We ran r²SCAN+U on YbMn₄Cm₃O₁₂ in Pm and found that its volume is 11.7 Å³ per atom. When V₁₄Fe₅O₃₂ in P1 is calculated with r²SCAN+U, the net moment is 0.19 μB per atom.